AlGaIn4P6 (P3m1, trigonal), neutral P monovacancy (VP) (site 4 of 6), 48-atom supercell, referenced to the pure elements by DFT (PBEsol) → defect formation enthalpy ΔH_f 3.1 eV
Nb4BaLi3O12 (Im-3, cubic), neutral C in an interstitial position (C(i)), 40-atom supercell, referenced to the pure elements by DFT (PBEsol) → defect formation enthalpy ΔH_f 4.6 eV
TaTiSr2O6 (Fm-3m, cubic), neutral Sr-on-Ti antisite (SrTi), 40-atom supercell, referenced to the pure elements by DFT (PBEsol) → defect formation enthalpy ΔH_f 5.3 eV
VCsS2O8 (P-3, trigonal), neutral Li in an interstitial position (Li(i)), 36-atom supercell, referenced to the pure elements by DFT (PBEsol) → defect formation enthalpy ΔH_f -1.8 eV
TaHf7 (Im-3m, cubic) by DFT (PBEsol) (remark: doubtful: the cell and its end members may not have kept one structure) → ΔE_mix vs. Im-3m Ta and Im-3m Hf 33.69 meV/atom
CuSO4, neutral O monovacancy (VO) (2-fold site) in a sheet, 24 atoms per supercell by TM (remark: doubtful) → electron affinity χ 6.6 eV
Zn6PdCo (P4/mmm, tetragonal), Au dopant on a Pd site (AuPd), substituted fraction x = 1/4 by PBEsol+DMFT → long-time d-shell moment in the paramagnet (maximum over sites) 0.315 μB, largest instantaneous d-shell magnetic moment 1.310 μB
huntite-type Al3YbB4O12, neutral B monovacancy (VB) (site 2 of 2), 40 atoms per supercell by DFT (PBEsol) (remark: 4f levels left out; 4f moments left out) → total spin magnetic moment of the cell 3 μB, maximum site-projected spin moment 0.707 μB
LaRhAsF (P4/nmm) by rVV10 (remark: doubtful: the average over energy may be far from the value at the Fermi level itself, and can even change the other way) → density of states within about 0.2 eV of the Fermi energy 0.464 states/eV per atom
(11-20) CaAl2Si2-type Mg2BaAs2 surface, 11.2 Å thin film by HSE06 hybrid DFT → E_surf 0.7 J/m2
BaCuBi (P-6m2), (11-20) surface, 9.3 Å film by HSE06 hybrid DFT → calculated min. direct gap 0.784 eV
Sc5Te2 (Cmcm, orthorhombic), neutral Te self-interstitial (Te(i)), 28-atom supercell, Sc-rich conditions by PET-OMat-S (machine-learned potential) → defect formation enthalpy ΔH_f 4.7 eV
BaVF6 (R-3), (11-20) surface, 3.7 Å film by PET-OMat-S+D3(BJ) (machine-learned potential) → E_surf 0.3 J/m2
(110) InSrP surface (P4/nmm, tetragonal), 9.1 Å thin film by HSE06 hybrid DFT (remark: doubtful) → density of states within about 0.2 eV of the Fermi energy 0.192 states/eV per atom
(11-20) PbZnF6 surface (R-3, rhombohedral), 13.1 Å thin film by r²SCAN+rVV10 → calculated min. direct gap 2.541 eV
(110) CdBa2 surface (I4/mmm, tetragonal), 14.8 Å thin film by r²SCAN+SOC → E_surf 0.4 J/m2
(010) Hf5YN6 surface (C2/m, monoclinic), 14.5 Å thin film by HSE06 hybrid DFT → E_vac − E_F 3.5 eV
Fe4Si5Ge3 (C2, monoclinic) by r2SCAN meta-GGA → density 5.286 g/cm3, avg. NN distance r_NN 2.240 Å, lattice parameter a 9.852 Å, unit-cell parameter b 7.987 Å, unit-cell parameter c 5.685 Å, conventional unit cell angle β 125.2 degrees
(110) Y6AsN2S2 surface (C2/m, monoclinic), 5.3 Å thin film by HSE06 hybrid DFT → E_vac − E_F 3.0 eV
Ru2Si, (010) film, about 8 Å thick, with Co for the outermost Ru by r2SCAN meta-GGA → magnetic moment 0.5 μB/atom
ZnRh2Ir (I-4m2, tetragonal) by TM → density of states within about 0.2 eV of the Fermi energy 0.680 states/eV per atom, average band velocity magnitude at E_F 3.615 10⁵ m/s
TiWMo2Si8 (P4/mmm) by r²SCAN-L → density of states within about 0.4 eV of the Fermi energy 0.228 states/eV per atom
V2Ti2Si2C (Cm, monoclinic) by MACE-MPA-0 (machine-learned potential) → G_VRH 64.05 GPa, E_VRH 168.5 GPa, highest Γ-point phonon frequency of the simulation cell 528.3 cm^-1, Poisson's ratio ν_H in the Hill approximation 0.316, polycrystalline longitudinal sound velocity 7.021 km/s, transverse acoustic velocity v_T in polycrystalline form 3.645 km/s
Sr4CaO5 (I4/m), (110) surface, 11.3 Å film by HISS → calculated E_gap 3.9 eV